tetragonal SrAu3Ge in P4mm was studied in GGA-PBE, where its formation energy equals -0.51 eV/atom.